## In2Te (space group C2/m, No. 12), under biaxial strain of -3% in the (001) plane
SOGGA results
theoretical band gap: 0.0 eV

## In2Al2PAs3 (space group P-4m2, No. 115), under biaxial strain of +1% in the (110) plane
HSE12 results
volume: 25 Å³ per atom